compound, symmetry, method, remark, calculated bandgap [eV]
Bi2WO6, Cmc21, HSE06, -, 3.59
Ba1 Cu4 Fe1 La4 O13, P4/m, HSE06, -, 0.00
Li4PdSn, Cmcm, r²SCAN, -, 0.00
CaZnO2, Pna21, GW (G0W0@r²SCAN), -, 4.39
Br12 Rb4 Rh1 Sb1, P4/mmm, HSE06, -, 0.38
Bi1 Mg3 Rh3, R-3m, HSE06, -, 0.00
Li4 Np1 Sc3 Se8, R-3m, r²SCAN, -, 0.58
Ag3 Ga5, Imm2, r²SCAN, -, 0.00
Cs3 Dy1 Er2 Se6, C2/m, HSE06, 4f levels left out, 2.57
Ba2 Br1 Sb1, C2/c, r²SCAN+rVV10, -, 0.99
Ba1 Cr1 Se3, C222_1, r²SCAN+rVV10, -, 0.00
ordered Hf2Ge0.5Si0.5C, P-6m2, r²SCAN, -, 0.00